Calculations on YScF₆ (Fm3̄m) with PBE (remark: doubtful: it includes the strain energy of another functional's geometry) yield an energy of mixing from ScF3 and YF3 in the Pm-3m structure of -2.535 meV/atom.